Simulation summary

Task: estimate the r²SCAN result for a neutral missing Sn atom (VSn) in SnGe$_{3}$ in Cmcm (32-atom supercell).
Answer: density of electronic states g(E) within roughly 0.4 eV on either side of the Fermi level 0.154 states/eV per atom

Task: estimate the rev-vdW-DF2 result for Ta$_{10}$Nb in C2/m.
Answer: density of electronic states g(E) within roughly 0.4 eV on either side of the Fermi level 1.340 states/eV per atom

Task: estimate the r2SCAN+rVV10 result for Cr substituting for Mo (site 1 of 3) in Mo3SnS7Te in P3m1 (1 in 9).
Answer: density of electronic states g(E) within roughly 0.4 eV on either side of the Fermi level 0.120 states/eV per atom, total spin moment per cell 0.021 Bohr magnetons and largest single-site spin moment (m$_{max}$) 1.891 Bohr magnetons

Task: estimate the TM result for Sc3Ru2Ga in P4/mmm.
Answer: density of electronic states g(E) within roughly 0.4 eV on either side of the Fermi level 0.495 states/eV per atom

Task: estimate the PBEsol result for a neutral missing Se atom (VSe) in scandium monoselenide in P6$_{3}$/mmc (36-atom supercell).
Answer: density of electronic states g(E) within roughly 0.4 eV on either side of the Fermi level 0.724 states/eV per atom

Q: What does BLYP give for Mo$_{2}$AlN in P6$_{3}$/mmc?
A: The density of electronic states g(E) within roughly 0.4 eV on either side of the Fermi level is 0.672 states/eV per atom.

Q: What does PBEsol give for Fe incorporated on the Ni sublattice (FeNi) (16-fold site) in TaNi$_{5}$ in F$\bar{4}$3m (1-in-20 replacement)?
A: The density of electronic states g(E) within roughly 0.4 eV on either side of the Fermi level is 0.940 states/eV per atom, the spin polarization near the Fermi level is -19.85 %, the total spin moment per cell is 3.603 Bohr magnetons and the largest single-site spin moment (m$_{max}$) is 2.628 Bohr magnetons.

Task: estimate the rev-vdW-DF2 result for Hf4S5SeTe2 in Pm.
Answer: density of electronic states g(E) within roughly 0.4 eV on either side of the Fermi level 0.185 states/eV per atom

Task: estimate the rev-vdW-DF2 result for Re incorporated on the Mo sublattice (ReMo) (site 3 of 4) in Nb$_{3}$Mo$_{13}$ in Pm$\bar{3}$m (1-in-26 replacement).
Answer: density of electronic states g(E) within roughly 0.4 eV on either side of the Fermi level 0.518 states/eV per atom

Q: What does AM05 give for a neutral missing Ni atom (VNi) in MgNi$_{2}$In in P4/mmm (32-atom supercell)?
A: The density of electronic states g(E) within roughly 0.4 eV on either side of the Fermi level is 0.538 states/eV per atom.

Q: What does HSE06 give for Sc$_{4}$TiAl$_{3}$ in P4/mmm?
A: The density of electronic states g(E) within roughly 0.4 eV on either side of the Fermi level is 0.369 states/eV per atom, the spin polarization near the Fermi level is -6.07 % and the largest single-site spin moment (m$_{max}$) is 2.000 Bohr magnetons.

Q: What does PBEsol give for TaFeGa$_{5}$ in P4/mmm?
A: The density of electronic states g(E) within roughly 0.4 eV on either side of the Fermi level is 0.524 states/eV per atom.

Task: estimate the r²SCAN result for TaRhP in Pnma.
Answer: density of electronic states g(E) within roughly 0.4 eV on either side of the Fermi level 0.541 states/eV per atom

Task: estimate the optPBE-vdW result for SnSi$_{4}$C$_{2}$Ge$_{3}$ in Cm.
Answer: density of electronic states g(E) within roughly 0.4 eV on either side of the Fermi level 0.151 states/eV per atom

Task: estimate the SCAN+rVV10 result for a neutral Se vacancy (site 3 of 8) in Ta2Sn3S2Se8 in P3m1 (45-atom cell) (remark: doubtful: the cells may differ in a second way, such as a distortion that only some of them made, so their differences needn't come from the stated change).
Answer: density of electronic states g(E) within roughly 0.4 eV on either side of the Fermi level 0.218 states/eV per atom

Q: What does HSE06 give for Zr2Mo3Ge4 in P21/c?
A: The density of electronic states g(E) within roughly 0.4 eV on either side of the Fermi level is 0.507 states/eV per atom.

Q: What does WC give for Co$_{3}$Cu$_{4}$ in R3m?
A: The density of electronic states g(E) within roughly 0.4 eV on either side of the Fermi level is 0.722 states/eV per atom, the spin polarization near the Fermi level is -51.84 % and the largest single-site spin moment (m$_{max}$) is 1.576 Bohr magnetons.

Task: estimate the r²SCAN result for Nb$_{2}$CrB$_{2}$ in P4/mbm.
Answer: density of electronic states g(E) within roughly 0.4 eV on either side of the Fermi level 0.321 states/eV per atom

Q: What does PBEsol give for Na incorporated on the Ca sublattice (NaCa) in CaNiO$_{3}$ in R$\bar{3}$c (1-in-8 replacement)?
A: The density of electronic states g(E) within roughly 0.4 eV on either side of the Fermi level is 0.813 states/eV per atom.

Q: What does PBEsol give for a substitutional Zr atom (ZrAu) in bcc gold (1-in-32 replacement)?
A: The density of electronic states g(E) within roughly 0.4 eV on either side of the Fermi level is 0.283 states/eV per atom.

Task: estimate the PBEsol result for Y$_{2}$PoTe in P4/mmm.
Answer: density of electronic states g(E) within roughly 0.4 eV on either side of the Fermi level 0.578 states/eV per atom and alloy formation enthalpy from the Fm$\bar{3}$m parent compounds YPo and YTe 10.54 meV atom⁻¹

Task: estimate the LDA result for Au incorporated on the Pt sublattice (AuPt) (next to 3 Al and 5 Ru) in Ru$_{3}$Pt$_{4}$NiAl$_{4}$ in Cm (1-in-12 replacement).
Answer: density of electronic states g(E) within roughly 0.4 eV on either side of the Fermi level 0.723 states/eV per atom

Task: estimate the LDA result for Ti$_{12}$Al$_{6}$C$_{5}$N in P$\bar{3}$1m.
Answer: density of electronic states g(E) within roughly 0.4 eV on either side of the Fermi level 0.409 states/eV per atom

Q: What does r²SCAN give for V$_{3}$Pd$_{2}$ in I4/mmm?
A: The density of electronic states g(E) within roughly 0.4 eV on either side of the Fermi level is 0.861 states/eV per atom.

Q: What does r2SCAN+rVV10 give for Mo incorporated on the W sublattice (Mo$_{\mathrm{W}}$) in VWGeSi$_{3}$ in Amm2 (1-in-6 replacement)?
A: The density of electronic states g(E) within roughly 0.4 eV on either side of the Fermi level is 0.315 states/eV per atom.

Q: What does r2SCAN+SOC give for a neutral Ga vacancy (8-fold site) in Ca2Pt4AgGa3 in P-4m2 (30-atom cell)?
A: The density of electronic states g(E) within roughly 0.4 eV on either side of the Fermi level is 0.325 states/eV per atom.

Task: estimate the PBEsol result for a neutral Sn vacancy (12-fold site) in LaRhSn5 in P4/mmm (28-atom cell).
Answer: density of electronic states g(E) within roughly 0.4 eV on either side of the Fermi level 0.475 states/eV per atom

Q: What does MS0 give for AgCu$_{8}$In$_{3}$ in Cm?
A: The density of electronic states g(E) within roughly 0.4 eV on either side of the Fermi level is 0.365 states/eV per atom.

Q: What does LDA give for a neutral Pd vacancy (next to 5 Pd, 8 Zn and 1 Zr) in ZrPd4Zn5 in P4/mmm (40-atom cell)?
A: The density of electronic states g(E) within roughly 0.4 eV on either side of the Fermi level is 0.448 states/eV per atom.

Task: estimate the v2-sregTM result for SnSi$_{7}$C$_{2}$ in Cm.
Answer: density of electronic states g(E) within roughly 0.4 eV on either side of the Fermi level 0.058 states/eV per atom

Task: estimate the optB88-vdW result for Sb incorporated on the Se sublattice (SbSe) (next to 3 Hf) in Hf$_{3}$TiSe$_{6}$Te$_{2}$ in P2/m (1-in-24 replacement).
Answer: density of electronic states g(E) within roughly 0.4 eV on either side of the Fermi level 0.341 states/eV per atom

Q: What does WC give for Fe incorporated on the Cu sublattice (FeCu) (next to 1 Ag, 1 Co and 10 Cu) in CoAgCu$_{5}$ in P1 (1-in-20 replacement)?
A: The density of electronic states g(E) within roughly 0.4 eV on either side of the Fermi level is 0.754 states/eV per atom, the spin polarization near the Fermi level is -12.79 %, the total spin moment per cell is 3.326 Bohr magnetons and the largest single-site spin moment (m$_{max}$) is 2.838 Bohr magnetons.